Calculated properties

With HSE06 hybrid DFT, we obtain for orthorhombic NaBNH5 (space group Pbca, orthorhombic) a calculated direct band gap of 5.76 eV.

With HSE06 hybrid DFT, we obtain for rhombohedral Gd6MoO12 (space group R-3, rhombohedral) a calculated direct band gap of 3.54 eV.

Calculations on CaBi2O4 (space group C2/c) with HSE06 hybrid DFT yield a calculated direct band gap of 3.72 eV and a calculated energy gap including spin-orbit interaction of 3.56 eV.

Calculations on orthorhombic KAg3Zn2Cl8 (space group Pmn2_1, orthorhombic) with HSE06 hybrid DFT yield a calculated direct band gap of 3.90 eV.

With HSE06 hybrid DFT, we obtain for monoclinic K7Na8MoC16 (space group Pm, monoclinic) a calculated direct band gap of 1.67 eV.

Calculations on tetragonal Sr2MgO2Cl2 (space group I4/mmm, tetragonal) with HSE06 hybrid DFT yield a calculated direct band gap of 5.60 eV.

Calculations on Na2WO4 (space group Fd-3m) with HSE06 hybrid DFT yield a calculated direct band gap of 6.71 eV, a calculated energy gap including spin-orbit interaction of 6.70 eV, a mass per unit volume of 5.10 g/cm^3 and an energy relative to competing phases of -80 meV per atom.

Calculations on monoclinic LuP2O2N3 (space group P2_1/c, monoclinic) with HSE06 hybrid DFT yield a calculated direct band gap of 5.24 eV.

With HSE06 hybrid DFT, we obtain for beta-HfNBr (space group R-3m, rhombohedral) a calculated direct band gap of 3.49 eV and a calculated energy gap including spin-orbit interaction of 2.76 eV.

Calculations on monoclinic CaMgW2O8 (space group C2/m, monoclinic) with HSE06 hybrid DFT yield a calculated direct band gap of 6.61 eV, a mass per unit volume of 5.12 g/cm^3 and an energy relative to competing phases of 35 meV per atom.

With HSE06 hybrid DFT, we obtain for orthorhombic NaGaO2 (space group Pna2_1, orthorhombic) a calculated direct band gap of 4.66 eV and a calculated energy gap including spin-orbit interaction of 4.66 eV.

Calculations on orthorhombic GdSAt (space group Pmmn, orthorhombic) with HSE06 hybrid DFT yield a calculated direct band gap of 3.17 eV.